DFT results

| compound | space group | functional | result |
|---|---|---|---|
| Cu$_2$In$_2$SiS$_6$ | No. 9 | r2SCAN | volume per atom 21 Å³/atom |
| spinel Sn$_3$N$_4$ | No. 227 | r2SCAN | formation energy from the elements 0.1 eV per atom |